When TaW$_3$ [P2/m, monoclinic] is calculated with DFT-r2SCAN, the B$_0$ is 292 GPa.
We ran DFT-r2SCAN on Gd3ZnAlS7 [P63] and found that its Zn–S nearest-neighbor distance is 2.23 Å, its Al–S nearest-neighbor distance is 2.25 Å and its Gd–S nearest-neighbor distance is 2.78 Å.